Calculated properties

compound & space group & system & theory & result \\
\hline
ordered Zr$_{0.25}$Ti$_{0.75}$Au & P4mm & Nb$_{Zr}$ center, 1 in 4 & MVS & density of states within about 0.4 eV of the Fermi level 0.511 states/eV per atom \\
Ti$_3$Pd$_4$ & R-3 & neutral Ti$_{Pd}$ center (14-fold site), 28-atom cell & vdW-DF3-opt2 & density of states within about 0.4 eV of the Fermi level 1.168 states/eV per atom \\
GaAl$_2$N$_2$As & P1 & - & optB88-vdW & density of states within about 0.4 eV of the Fermi level 0.064 states/eV per atom \\
TaCu2Al & P4mm & Ga substituting for Al, 1 in 8 & r2SCAN & density of states within about 0.4 eV of the Fermi level 0.358 states/eV per atom \\
MgLa$_2$Cu$_4$Si$_3$ & P-4m2 & Ca$_{Mg}$ center, 1 in 4 & HISS & density of states within about 0.4 eV of the Fermi level 0.325 states/eV per atom \\
SrPt2ZnIn & I-4m2 & neutral In-on-Sr antisite, 25-atom cell & PBEsol & density of states within about 0.4 eV of the Fermi level 0.418 states/eV per atom \\
Ta4Ir4Al7Pb & Fmm2 & close pair & HSEsol & density of states within about 0.4 eV of the Fermi level 0.253 states/eV per atom \\
Sn7Ge6Si3 & P3m1 & Sb substituting for Sn (site 5 of 7), 1 in 21 & LDA & density of states within about 0.4 eV of the Fermi level 0.198 states/eV per atom \\
HfZrSbAs & P-6m2 & - & HSE06 & density of states within about 0.4 eV of the Fermi level 0.240 states/eV per atom \\
Ti2VTa2C5 & Cm & - & r2SCAN+SOC & density of states within about 0.4 eV of the Fermi level 0.323 states/eV per atom \\
Mn$_5$B$_3$ & Fmmm & - & BEEF-vdW & density of states within about 0.4 eV of the Fermi level 0.752 states/eV per atom; spin polarisation near the Fermi level 41.17 %; largest spin moment on one atom 1.738 μB \\
B2 TiRu & Pm-3m & Sr substituting for Ti, 1 in 16 & HISS & density of states within about 0.4 eV of the Fermi level 0.167 states/eV per atom \\
TaPd6Te & P4/mmm & - & r2SCAN+rVV10 & density of states within about 0.4 eV of the Fermi level 0.477 states/eV per atom \\
Y3Zr3TaN8 & R-3m & neutral Ta-on-Zr antisite, 30-atom cell & PBEsol & density of states within about 0.4 eV of the Fermi level 0.193 states/eV per atom \\
LaIr2CoAl4 & R-3m & - & LDA & density of states within about 0.4 eV of the Fermi level 0.440 states/eV per atom \\
TiPtS$_2$Te$_2$ & P1 & - & optB88-vdW & density of states within about 0.4 eV of the Fermi level 0.276 states/eV per atom \\